Calculated properties

With PBEsol, we obtain for CdRhNiIn in F-43m a lowest Γ-point phonon frequency excluding acoustic modes (imaginary reported as negative) of 132.2 cm⁻¹.
Calculations on MnIn in P6/mmm (uniaxial ε_[11-20] = +2%, ε$_{⊥}$ = 0) with SevenNet-0 (machine-learned potential) yield a lowest Γ-point phonon frequency excluding acoustic modes (imaginary reported as negative) of 45.67 cm⁻¹.
With r2SCAN, we obtain for LaSc$_{2}$Ga$_{3}$ in P4/mmm (biaxial ε$_{∥}$ = +1.6%, (001) plane) a lowest Γ-point phonon frequency excluding acoustic modes (imaginary reported as negative) of 73.59 cm⁻¹.
With rVV10, we obtain for Tl2Ga2Se3Te in R3m a lowest Γ-point phonon frequency excluding acoustic modes (imaginary reported as negative) of 17.24 cm⁻¹.
With PBEsol, we obtain for RbZn4P2Bi in R-3m (on the lattice of RbCd4P2Bi) a lowest Γ-point phonon frequency excluding acoustic modes (imaginary reported as negative) of 22.76 cm⁻¹.
Calculations on LiLu$_{2}$RuO$_{6}$ in P2$_{1}$/c with PET-OMat-S (machine-learned potential) yield a lowest Γ-point phonon frequency excluding acoustic modes (imaginary reported as negative) of 59.41 cm⁻¹.
With LDA, we obtain for LuCN$_{2}$F in Cmcm a lowest Γ-point phonon frequency excluding acoustic modes (imaginary reported as negative) of 104.1 cm⁻¹.
Calculations on ZrPd$_{3}$ in Pm-3m with PET-OMat-S (machine-learned potential) yield a lowest Γ-point phonon frequency excluding acoustic modes (imaginary reported as negative) of 131.2 cm⁻¹.
Calculations on CaZn$_{2}$P in Cm with PET-OMat-S (machine-learned potential) yield a lowest Γ-point phonon frequency excluding acoustic modes (imaginary reported as negative) of 87.30 cm⁻¹.
With PBEsol, we obtain for CsKPdCl4 in Pmmm (-3% biaxial strain in the (001) plane) a lowest Γ-point phonon frequency excluding acoustic modes (imaginary reported as negative) of 56.42 cm⁻¹, an average electronic part of the relative permittivity of 2.856 and a directionally averaged long-wavelength refractive index of 1.690.
Calculations on Ti$_{2}$Mo$_{2}$S$_{5}$Se$_{3}$ in P3m1 with rVV10 yield a lowest Γ-point phonon frequency excluding acoustic modes (imaginary reported as negative) of 14.68 cm⁻¹.
With MACE-MPA-0 (machine-learned potential), we obtain for AuInPd$_{2}$ in P4mm a lowest Γ-point phonon frequency excluding acoustic modes (imaginary reported as negative) of 76.96 cm⁻¹.
Calculations on Zr$_{2}$MoC in P-6m2 with SevenNet-0 (machine-learned potential) yield a lowest Γ-point phonon frequency excluding acoustic modes (imaginary reported as negative) of 29.81 cm⁻¹.
With EAM (force field), we obtain for 4H-Ag in P63/mmc a lowest Γ-point phonon frequency excluding acoustic modes (imaginary reported as negative) of 52.22 cm⁻¹.
Calculations on Ga2Al3P5 in Cm with r2SCAN yield a lowest Γ-point phonon frequency excluding acoustic modes (imaginary reported as negative) of 98.10 cm⁻¹, an average electronic part of the relative permittivity of 8.098 and a directionally averaged long-wavelength refractive index of 2.846.
With LDA, we obtain for galena (PbS) in Fm-3m (+1.5% uniaxial strain along [110]) a lowest Γ-point phonon frequency excluding acoustic modes (imaginary reported as negative) of 82.92 cm⁻¹.